Simulation summary

According to r2SCAN, the Σ51 (117)[1-10] symmetric tilt grain boundary in fcc Ir has a minimum Ir-Ir distance of 2.55 Å.